PET-OMat-S (machine-learned potential) run on wurtzite SiC, from an initial WZ structure finished: relative total energy (R3m phase taken as zero) = 5.25 meV atom⁻¹